| Formula | Space group | Case | Theory | Theoretical minimum direct band gap [eV] |
|---|---|---|---|---|
| Ca2AlGeAs | P21/m | (010) surface, 4.2 Å film | HSEsol | 0.900 |